DFT results

According to GGA-PBEsol, a neutral tantalum monovacancy (V_Ta) (site 5 of 7) in orthorhombic Ta13Nb3 (Amm2, #38) (32-atom cell, Nb-rich) has a formation energy E_f of 3.00 eV. According to HSE, a neutral Ag vacancy (site 3 of 4) in Ag7Al (P-1) (24-atom cell, Ag-rich) (remark: doubtful: it includes the strain energy of another functional's geometry) has a formation energy E_f of 0.73 eV. According to rVV10, a neutral Pt vacancy (site 1 of 3) in Pt5Pd3 (R-3m) (32-atom cell, Pd-rich) (remark: doubtful: it includes the strain energy of another functional's geometry) has a formation energy E_f of 0.71 eV. At the HSE06+D3(BJ) level, a neutral Sn-on-Se antisite (next to 1 Pd and 2 Sn) in PdSnSe4 (C2/m) (36-atom cell, from the pure elements) (remark: doubtful: it includes the strain energy of another functional's geometry) shows a formation energy E_f of 0.95 eV. At the r2SCAN+SOC level, a neutral titanium-on-antimony antisite defect (Ti_Sb) in tetragonal Ti2TaSb (P4_2/mmc, #131) (32-atom cell, from the pure elements) (remark: doubtful: it includes the strain energy of another functional's geometry) shows a formation energy E_f of 1.00 eV. According to rMS-RPBEl, a neutral gold-on-indium antisite defect (Au_In) in cubic Au3In4 (I-43d, #220) (28-atom cell, Au-rich) (remark: doubtful: it includes the strain energy of another functional's geometry) has a formation energy E_f of 0.03 eV. At the revTPSS level, a neutral Te vacancy (next to 1 Ga and 5 In) in In5Ga3Te8 (I4/mmm) (32-atom cell, from the pure elements) (remark: doubtful: it includes the strain energy of another functional's geometry) shows a formation energy E_f of 1.64 eV. At the vdW-DF-cx level, a neutral Mg vacancy (next to 1 Bi, 1 In and 10 Mg) in Mg14InBi (P-6m2) (48-atom cell, from the pure elements) (remark: doubtful: it includes the strain energy of another functional's geometry) shows a formation energy E_f of 0.59 eV. At the HSE level, a neutral bismuth-on-tellurium antisite defect (Bi_Te) in monoclinic La4BiAs2Te (P2/m, #10) (32-atom cell, from the pure elements) (remark: doubtful: it includes the strain energy of another functional's geometry) shows a formation energy E_f of 1.34 eV. At the r²SCAN level, a neutral niobium-on-gallium antisite defect (Nb_Ga) in cubic Nb6AlGa (Pm-3, #200) (32-atom cell, from the pure elements) shows a formation energy E_f of 0.44 eV. According to HSE, the neutral copper self-interstitial (Cu_i) in tetragonal La2Ir4CuGa3 (P-4m2, #115) (30-atom cell, from the pure elements) (remark: doubtful: it includes the strain energy of another functional's geometry) has a formation energy E_f of 1.40 eV. At the HSE level, a neutral germanium-on-titanium antisite defect (Ge_Ti) in orthorhombic TiRuGe (Pnma, #62) (24-atom cell, from the pure elements) (remark: doubtful: it includes the strain energy of another functional's geometry) shows a formation energy E_f of 2.66 eV. According to MACE-MPA-0 (machine-learned potential), a neutral oxygen monovacancy (V_O) (next to 3 In and 2 Sc) in monoclinic ScIn2GaO6 (Cm, #8) (30-atom cell, from the pure elements) has a formation energy E_f of 4.81 eV. At the HSE level, a neutral rhodium-on-gallium antisite defect (Rh_Ga) (12-fold site) in triclinic Rh2Ga5 (P-1, #2) (28-atom cell, Ga-rich) (remark: doubtful: it includes the strain energy of another functional's geometry) shows a formation energy E_f of 2.45 eV. According to r²SCAN, a neutral barium monovacancy (V_Ba) in trigonal Ba2Rh (P-3m1, #164) (27-atom cell, Ba-rich) (remark: doubtful: two programs disagree under PBEsol) has a formation energy E_f of 2.50 eV. According to HSE, a neutral yttrium monovacancy (V_Y) in tetragonal LaYAgZn (P4mm, #99) (32-atom cell, from the pure elements) (remark: doubtful: it includes the strain energy of another functional's geometry) has a formation energy E_f of 2.13 eV. According to HSE, a neutral As vacancy (site 1 of 4) in Ga3PAs2 (P3m1) (36-atom cell, from the pure elements) (remark: doubtful: it includes the strain energy of another functional's geometry) has a formation energy E_f of 3.81 eV. According to HSE, a neutral selenium monovacancy (V_Se) (site 1 of 2) in monoclinic Ag2Ga2Se3Po (C2, #5) (32-atom cell, from the pure elements) has a formation energy E_f of 2.46 eV. According to SevenNet-0 (machine-learned potential), a neutral hydrogen monovacancy (V_H) (12-fold site) in tetragonal Ba2CdH6 (I4/mmm, #139) (45-atom cell, from the pure elements) has a formation energy E_f of -0.16 eV. According to GGA-PBEsol, a neutral silicon-on-rhodium antisite defect (Si_Rh) in tetragonal LaRhSiN (P4/nmm, #129) (32-atom cell, from the pure elements) has a formation energy E_f of 1.83 eV. According to GGA-PBEsol, a neutral Si vacancy (9-fold site) in La2PtSi2 (C2/m) (30-atom cell, from the pure elements) has a formation energy E_f of 2.38 eV. According to r²SCAN, neutral interstitial lithium (Li_i) in trigonal In2Ga5AlP8 (P3m1, #156) (48-atom cell, from the pure elements) has a formation energy E_f of 0.56 eV. At the r²SCAN level, a neutral aluminum-on-magnesium antisite defect (Al_Mg) (site 3 of 3) in orthorhombic Mg5In6Al (Immm, #71) (36-atom cell, from the pure elements) shows a formation energy E_f of 0.66 eV. According to DFT-LDA, a neutral scandium monovacancy (V_Sc) (next to 2 S and 4 Se) in tetragonal Sc5Se4S (I4/m, #87) (30-atom cell, from the pure elements) (remark: doubtful: it includes the strain energy of another functional's geometry) has a formation energy E_f of 1.49 eV.